Calculated properties

Calculations on TlHgRbCl6 [P312] with r²SCAN (remark: doubtful) yield a directional harmonic mean hole mass ⟨1/m_h*⟩⁻¹ of 4.056 m₀.
With HSE, we obtain for FrHPo [Amm2] (remark: doubtful: the k-mesh, or the interpolation on it, may be too coarse) a calculated energy gap between occupied and unoccupied states of 0.173 eV and a calculated maximum gap around the Fermi energy of 0.232 eV.